* beta-Ga$_2$O$_3$ in C2/m, No. 12, Be-for-Ga substitution ($\mathrm{Be_{Ga}}$), charge +1, spin 1, on the Ga site with 4 O at a mean 1.84 Å, about C1 symmetry, nucleus: Ga with 4 O at 1.83 to 1.87 Å, 5.13 Å from the atom with the most spin: r2SCAN on HSE06 geometries (remark: a lower, rearranged state exists) ⁶⁹Ga nuclear quadrupole coupling eQV_zz/h 20.0 MHz, ∫(ρ↑ − ρ↓) dV over the atom's Voronoi cell -0.003 electrons
* wurtzite GaN in P63mc, S on N's site next to a vacancy of Ga, charge +1, spin 3/2, about C3v symmetry, nucleus: Ga with 4 N at 1.94 to 1.95 Å, 3.49 Å from the atom with the most spin, mean of 3 alike: DFT-HSE06 (remark: the ground state is unsure) ⁶⁹Ga nuclear quadrupole coupling eQV_zz/h 2.29 MHz, quadrupolar asymmetry parameter η$_Q$ 0.10, ∫(ρ↑ − ρ↓) dV over the atom's Voronoi cell -0.001 electrons, l = 1 component of the spin population in the atom's PAW sphere -0.001 electrons